Simulation summary

With DFT-PBEsol, we obtain for the band of the Si-Ge stretch of GeH3 bonded to Si (mixed with the motion of the slab's own bonds; one mode per cell) at the reacting site after the step Ge2H6(g) → GeH3* + GeH3* (at the two atoms of one dimer (bare Si and bare Sn)) on Si(001)-(2×1) surface terminated with hydrogen except at the reaction site (supercell cross-section 2.4 nm²) (remark: not checked against measurements; the product may have lower forms; less sure, as it couples to atoms that were held) an infrared intensity (per cell, field normal to the surface) of 0.0 km/mol. Calculations on TS1 for Si–N bond cleavage in Si(OH)$_2$F–NHSiH$_3$ (silicon nitride cluster model) by H$_2$F$_3$⁻ in water (3 further explicit waters, etchant at 1 mol/L, associative path; at this point: Si-F forms and H transfer) with B3LYP-D4/C-PCM yield a Si-N distance (bond to the leaving group) of 1.756 Å, a magnitude of the imaginary frequency of 158 cm-1, a Si-F distance (forming bond) of 2.291 Å and an angle between the forming bond and the bond to the leaving group of 81 degrees. With HSE06 on r²SCAN geometries, we obtain for an O atom (bonded to 1 Ga and 2 Zn; 3.29 Å from the defect) at an O vacancy holding two H (charge +2; as one H on metal and a hydroxyl; the missing O was bonded to 1 Ga and 3 Zn; nearest metals Ga at 1.6 Å, Zn at 2.1 Å, Zn at 2.1 Å, Zn at 2.6 Å and In at 3.4 Å) in amorphous multicomponent oxide with In, Ga and Zn cations in a mole ratio of 1:3:6 (remark: such values missed their lab check; a learned potential made the glass) a quadrupole coupling C_Q of ¹⁷O of 5.24 MHz. With rev-vdW-DF2//r²SCAN+rVV10, we obtain for the etch reaction ScF3(s) + Hdmae(g) → ScF2(dmae)(g) + HF(g) (dmae = 2-dimethylaminoethoxide) of bulk ScF3 (Pm-3m) (remark: only r2SCAN+rVV10 has a lab check's verdict) an overall reaction energy per atom removed of 2.83 eV. With DFT-r2SCAN, we obtain for an O atom (bonded to 1 In, 1 Ga and 2 Zn; 3.76 Å from the defect) at interstitial H (charge -1; as a hydroxyl; nearest metals Zn at 2.3 Å, In at 2.5 Å, Ga at 2.8 Å, In at 3.0 Å and Zn at 3.2 Å) in amorphous multicomponent oxide with In, Ga and Zn cations in a mole ratio of 5:1:6 (remark: such values missed their lab check; a learned potential made the glass; it may ionize in a larger cell; metals trap two of the electrons, and in HSE06 such forms are almost never as stable as charge +1; includes a lasting rearrangement of the glass; the sign means little, as η is near 1) a quadrupole coupling C_Q of ¹⁷O of 2.04 MHz and a field-gradient asymmetry η of 0.98. Calculations on an N atom (in a molecule with no bond to the surface; bonded to 2 C and Hf; one of 4 alike) of intact adsorbed Hf(NEt2)4 on hydroxylated α-Al2O3(0001), with 15.3 bridging OH per nm² (coverage 0.73 per nm²) with r²SCAN ΔSCF on r²SCAN+rVV10 geometries (remark: its lab check passed, but had no case like this) yield a core-level N 1s binding energy (from the vacuum level of the adsorbate-free surface, calibrated to one measured line) of 401.89 eV. With r²SCAN with semicore states, we obtain for a Ga atom (bonded to 6 O at 1.92 to 2.33 Å) in amorphous multicomponent oxide with In, Ga and Zn cations in a mole ratio of 3:1:1 (quenched sample no. 8, free of defects) (remark: such values missed their lab check; a learned potential made the glass) a quadrupole coupling C_Q of ⁷¹Ga of 18.4 MHz. With r²SCAN+rVV10, we obtain for the added Zr atom (originally bonded to 6 F) carrying 3 H (the surface has 3 F fewer) on β-ZrF$_4$(100) decorated with a single ZrF$_4$ unit (1.54 nm^2 surface supercell) a Bader charge of the Zr atom of 2.56 e, a total Bader charge of the ligands of -1.46 e, an outward displacement of the Zr atom of -0.94 Å, a length of the Zr atom's shortest bond to the surface of 2.17 Å and a number of the Zr atom's remaining bonds to the surface of 4. Calculations on an unsupported 8-cation-layer (011) slab cleaved from ferroelectric o-Hf$_{0.5}$Zr$_{0.5}$O$_2$ (Pca21) (c-axis polarization, Hf and Zr occupying alternate planes, 1×2 lateral cell, adsorbed OH⁻ on the positive face and H⁺ on the negative face, each at a coverage of 3 per 75 Å²) with r²SCAN+rVV10 (remark: not checked against measurements; it may have no barrier to the lower form; only metastable) yield a spacing between cation layers 1 and 2 (counted from the polarization's positive face) of 1.527 Å, a spacing between cation layers 2 and 3 (counted from the polarization's positive face) of 1.899 Å, a spacing between cation layers 3 and 4 (counted from the polarization's positive face) of 1.727 Å, a spacing between cation layers 4 and 5 (counted from the polarization's positive face) of 1.771 Å, a spacing between cation layers 5 and 6 (counted from the polarization's positive face) of 1.740 Å and a spacing between cation layers 6 and 7 (counted from the polarization's positive face) of 1.837 Å. Calculations on an O atom (in C4H13N2OSn; bonded to H and Sn; donating an H bond to O) of the adsorbed product of the step O-Sn(NMe2)3* + H2O → O-Sn(NMe2)2(OH)* + HNMe2 (earlier: Sn(NMe2)4 binds at O-H and loses NMe2 as HNMe2) on a-InGaZnO$_4$ with OH coverage of 6.9 nm⁻² (areal coverage of 0.86 per square nanometer) with PBEsol ΔSCF on r²SCAN+rVV10 geometries (remark: not checked against measurements; one small patch, and a learned potential made the glass; the surface is metastable, as it has a lower form; the product may have lower forms) yield a core-level O 1s binding-energy shift (relative to O bonded to 2 H in gaseous H2O) of -4.55 eV. Calculations on Nb-site Ag in amorphous Ni$_{60}$Nb$_{40}$ (site-averaged) with DFT-r2SCAN (remark: not checked against measurements; a learned potential made the glass; only 2 sites gave a value) yield a substitution energy (against bulk Ag and bulk Nb) of 0.95 eV. Calculations on the gas-phase dissociation ScCl2(NEt2) → ScCl2 + NEt2 with B2GP-PLYP-D3(BJ)//ωB97X-D3(BJ) (remark: not checked against measurements) yield a bond dissociation energy at 0 K of 4.14 eV. Calculations on an O atom (bonded to 1 In and 2 Zn; 3.77 Å from the defect) at an O vacancy (charge +2; the missing O was bonded to 1 Ga and 2 Zn; nearest metals Zn at 2.0 Å, Ga at 2.4 Å, Zn at 2.7 Å, Zn at 2.8 Å and Ga at 3.3 Å) in amorphous In-Ga-Zn oxide (In:Ga:Zn = 2:1:3) with HSE06 on r²SCAN geometries (remark: such values missed their lab check; a learned potential made the glass; includes a lasting rearrangement of the glass) yield a quadrupole coupling C_Q of ¹⁷O of 4.37 MHz. Calculations on Fe replacing Ga adjacent to Zn replacing Ga (Fe$_{Ga}$–Zn$_{Ga}$) in wurtzite GaN (charge -1, spin 5/2, about Cs symmetry, nucleus: Zn with 4 N at 2.02 to 2.03 Å, part of the defect, 3.17 Å from the atom with the most spin) with DFT-HSE06 (remark: the isotropic part lacks core polarization) yield an isotropic ⁶⁷Zn hyperfine coupling a of 0.88 MHz and an axial ⁶⁷Zn hyperfine coupling b (A∥ = a + 2b) of 0.33 MHz. Calculations on an added O atom (bonded to 2 Si at 1.64 to 1.65 Å with an angle of 136°; 0.7 Å into the Si from the interface) at a Si dangling bond (backed by three Si, a model of the Pb1 centre) with added O (charge 0; spin moment 1 μB; 0.6 Å into the Si from the interface) in a stack of SiO2 on Si(001) with HSE06 ΔSCF (remark: atoms' shifts narrowly missed their lab check; one small model of the interface; the mean of any spin-split line; the defect has rebonded away from its first site; includes this model's interface dipole) yield a core-level O 1s binding-energy shift (relative to the mean line inside the amorphous SiO2 without the defect) of -1.62 eV. With DFT-HSE06, we obtain for N on O's site in rhombohedral LaAlO3 (R-3c) (net spin 0 μB at charge +3 and 1 μB at charge +2, in a metastable form at charge +3) (remark: a lower electronic state was found; one charge is never the lowest (negative U); the carrier changes its orbital on the way; one vibration describes it poorly; such barriers missed their lab check, and real ones can be far lower) a classical capture barrier from the configuration-coordinate curves (hole capture at charge +2) of 0.37 eV. Calculations on C replacing O (C$_{O}$) in zircon-type ZrSiO$_4$ with DFT-r2SCAN (remark: this charge state isn't settled) yield a distance from the C atom to its nearest neighbour, O (charge +6) of 1.22 Å, a displacement of the C atom from the lattice site (charge +6) of 1.97 Å, a distance from the C atom to its nearest neighbour, O (charge +4) of 1.14 Å and a displacement of the C atom from the lattice site (charge +4) of 0.99 Å. Calculations on the ligand transfer O* + SOF2 → O-SOF* + F*, which hands F to a top Si atom (originally bonded to 4 O) on a-SiO$_2$ with 1.4 free OH/nm² (1.45 nm^2 surface supercell) with r²SCAN+rVV10 (remark: one patch of a glass that a learned potential made; the site is in a strained three-membered ring; the surface is metastable, as it has a lower form) yield a Bader charge of the reacting Si atom at the transition state of 3.34 e, a Bader charge of the reacting O atom at the transition state of -1.54 e, a Bader charge of the reacting S atom at the transition state of 2.45 e and a Bader charge of the reacting F atom at the transition state of -0.72 e. Calculations on the reaction Ru(dmbd)(CO)3(g) + 17/3 O3(g) → Ru(s) + 6 CO2(g) + 3 CO(g) + 5 H2O(g) (dmbd: 2,3-dimethylbutadiene) with RPBE//rev-vdW-DF2 (remark: this method missed its lab check, putting depositions too far uphill) yield an electronic reaction energy of -40.45 eV, a reaction free energy with each gas at 1 bar (200 °C) of -45.29 eV, a reaction free energy with each gas at 1 bar (300 °C) of -46.30 eV and a reaction free energy with each gas at 1 bar (400 °C) of -47.31 eV. Calculations on an O atom (neighbours Ga at 1.89 Å (which has 4 O), Ga at 1.95 Å (5 O), In at 2.31 Å (6 O), In at 2.57 Å (6 O)) in amorphous In-Ga mixed oxide with a molar In-to-Ga ratio of 1:5 (melt-quench model no. 7, without defects, 1 eV smearing, energy calibration from the experimental ZnO peak position) with r²SCAN with half a core hole (remark: such values missed their lab check; a learned potential made the glass) yield an onset of the O K-edge absorption (where the cross-section reaches 0.25 Mb) of 532.23 eV, a centroid of the O K-edge absorption (over 528 to 548 eV) of 538.86 eV, a peak energy of the O K-edge absorption (1st of 3 peaks) of 533.8 eV, a peak energy of the O K-edge absorption (2nd of 3 peaks) of 540.4 eV and a peak energy of the O K-edge absorption (3rd of 3 peaks) of 544.7 eV. With DFT-r2SCAN, we obtain for an N vacancy near the interface of Si3N4 on the polar faces of GaN (3.4 Å into the amorphous Si3N4 from interface 1, the Ga face, (0001), of GaN against Si3N4) (remark: one site in one model; shallow levels aren't counted) a stable charge with the Fermi level at the VBM of GaN of 1 e. With r²SCAN ΔSCF, we obtain for B replacing Be (B$_{Be}$) in bromellite (BeO) (charge -1, atom: Be with 4 O at 1.64 to 1.94 Å, 1 B at 1.84 Å and 1 Be at 2.10 Å, 1.8 Å from the defect) (remark: such values missed their lab check, which had only other elements) a core-level Be 1s binding-energy shift (relative to the perfect crystal) of -1.39 eV. Calculations on an O atom (bonded to 3 Ga; 2.65 Å from the defect) at an O vacancy holding one H (charge +1; as H on metal; the missing O was bonded to 3 Ga and 1 Zn; nearest metals Ga at 1.7 Å, Ga at 2.1 Å, Ga at 2.3 Å, Zn at 2.8 Å and Ga at 3.5 Å) in amorphous Ga-Zn mixed oxide with a molar Ga-to-Zn ratio of 5:1 with LAK on r²SCAN geometries (remark: such values missed their lab check; a learned potential made the glass) yield a quadrupole coupling C_Q of ¹⁷O of 5.50 MHz. Calculations on Si diffusion along the coincidence interface of Rh(111) with bcc Ta(110) (6:5 surface unit cells, twist angle 19.5°, in-plane strain in Ta of -0.4% and -2.4%) with DFT-r2SCAN (remark: this method missed its lab check; an idealized interface; metastable, as the host can rebuild around the defect) yield a segregation energy from its most stable site in bulk Rh (negative if bound) of -0.07 eV. Calculations on a random distribution of Ta on the Mo sublattice of Mo (Im$\bar{3}$m) (N$_{defects}$/N$_{sites}$ = 25.0/100) with r²SCAN on PBEsol geometries yield a rough share of the projected density of states at the Fermi level (on Mo) of 74 % and a rough share of the projected density of states at the Fermi level (on Ta) of 26 %. With r²SCAN+rVV10, we obtain for a supported cluster of 4 tungsten atoms on bare β-Si$_3$N$_4$(0001) (best structure from the search, no reaction with the substrate) (remark: this method missed its lab check; the intact adatom is only metastable; the surface is metastable, as it has a lower form) a binding energy per atom against isolated adatoms (positive if bound) of -0.08 eV and an energy to detach one atom as an isolated adatom of -0.71 eV. With r²SCAN-D4/SMD//B3LYP-D4, we obtain for Si(NH$_2$)(OH)$_2$-NH$_2$ + HO$_2$⁻ (O-O intact) in aqueous solution, Si-N bond cleavage (silicon nitride cluster model) (explicit solvation by 3 further H2O, 1 mol dm⁻³ etchant, by an associative mechanism) (remark: this method missed its lab check; the change with temperature is unreliable; ωB97M-V's Si-N barriers are far below those from measured etch rates) a log10 of the Eyring rate per bond in s⁻¹ (80 °C, 1 mol/L of etchant) of 7.7. With PBE0-D3(BJ)/SMD//B3LYP-D4, we obtain for aqueous Ga-Sb scission with OH⁻ as the etching species (GaCl$_2$(H$_2$O)-SbH$_2$ cluster for GaSb) (3 additional explicit water molecules, 1 M etchant, hydrolysis) (remark: this method missed its lab check; the change with temperature is unreliable; the metal has fewer neighbors than in many solids, so may react far more easily than its film; the metal may hold too few waters; ωB97M-V's barriers on metals are below measured ones) a log10 of the Eyring rate per bond in s⁻¹ (80 °C, 1 mol/L of etchant) of -1.9. Calculations on cleavage of SiHCl$_3$* into SiHCl$_2$* + Cl* on a tetragonal MoSi$_2$(112) slab terminated by Si and pre-covered by 8.1 CO per nm² (cell cross-section 1.24 nm^2) with RPBE//rev-vdW-DF2 (remark: the layer has a lower arrangement that the search missed; the barrier may be too high, as the path starts above the reactants' lowest state; the surface itself rearranges; counts from the reactant's rearranged layer; the top may be too high, as its layer is in a higher form than the reactant's; may include a further rebuilding of the surface; a lower path, on which other bonds change too, may exist; it binds differently on the clean surface) yield an energy of the transition state less that on the clean surface, both relative to the gas of 0.44 eV. Calculations on the reaction NH* → H* + N* on Al/Ni-terminated NiAl(110) precovered with 7.5 Al(CH3) per nm² (0.94 nm² cell) with harmonic transition-state theory on optB88-vdW//rev-vdW-DF2 (remark: the same calculation in rev-vdW-DF2 missed its lab check on clean surfaces' barriers; an adsorbed state may be short-lived; the barrier may be too high, as the path starts above the reactants' lowest state; the surface itself rearranges; the layer rearranges into a higher form than its reference, and a lower one may exist) yield a log10 of the forward rate constant in s⁻¹ (200 °C) of -14.9, a log10 of the forward rate constant in s⁻¹ (300 °C) of -9.9 and a log10 of the forward rate constant in s⁻¹ (400 °C) of -6.4. With rev-vdW-DF2, we obtain for gaseous Mn2(C8H20O4Sb)4 (from the crystal with space group P-1, 1 formula unit per primitive cell) a dipole moment of 0.00 D and a mean Mn-O bond length of 2.189 Å. Calculations on Ti replacing Al adjacent to Y replacing Al (Ti$_{Al}$–Y$_{Al}$) in wurtzite AlN (charge -1, spin 1, about Cs symmetry, nucleus: Y with 5 N at 2.12 to 2.80 Å, part of the defect, 3.11 Å from the atom with the most spin) with DFT-HSE06 (remark: hardly checked against measurements for such a metal; the isotropic part lacks core polarization) yield an isotropic ⁸⁹Y hyperfine coupling a of 1.35 MHz and an axial ⁸⁹Y hyperfine coupling b (A∥ = a + 2b) of -0.43 MHz.